First-principles data

We ran a mean-field microkinetic model on rev-vdW-DF2 (worse than guessing on published processes) on thermal ALD growth of CoSi2 on the Si-terminated CoSi2(111) surface from sequential pulses of the diazadiene complex Co(iPr-dad)2 and then Si2H6 (doses: 10 Pa for 2 s then 100 Pa for 10 s, with 5 s purges, iPr-dad: 1,4-diisopropyl-1,4-diazabutadiene) (remark: this model missed its lab check; growth from the precursor alone may be false; the model has no sink for the precursor's carbon, so any that stays limits growth; no growth of CoSi2, with solid C favoured; that may be false, as this functional puts deposition too far uphill) and found that its net number of Co atoms deposited per unit area per cycle at 100 °C is 0.00 atoms/nm² and its net number of Si atoms deposited per unit area per cycle at 100 °C is 0.00 atoms/nm².